r²SCAN predicts that LaMgRh intermetallic (Pnma) has an absorption of a small sphere in water (400 to 700 nm) of 15 μm²/μm³ and an absorption of a small sphere in water (700 to 1350 nm) of 5.5 μm²/μm³.
r²SCAN predicts that Zr2MoAg (P4/mmm) has a nearest neighbours (Zr–Mo) of 2.86 Å and a nearest neighbours (Zr–Ag) of 3.02 Å.
r2SCAN+rVV10 gives NaI·2H2O (P-1) a quadrupole coupling size (I) of 67.5 MHz and a highest NQR line (I) of 19.0 MHz.
r²SCAN gives Hf4C2O (C2/m) a unscreened plasma energy of free electrons of 3.44 eV, a least unscreened plasma energy over polarisations of 2.60 eV, a lowest plasmon of 16.53 eV, a sunlight absorbed by an opaque piece of 53 %, a daylight through a 10 nm film of 32 % and a width of hyperbolic range of 0.00 eV.